Calculated properties

[DFT (PBEsol)] BaPd2SbBi (space group Pmm2, orthorhombic), Au_Pd defect (site 1 of 4), 12.5% Au substitution: N(E) within ~0.4 eV of E_F = 0.475 states/eV per atom
[DFT (PBEsol)] Al6La (space group P4/nbm, tetragonal), Zr_La defect, substitution level 1/4: substitution energy = 1.05 eV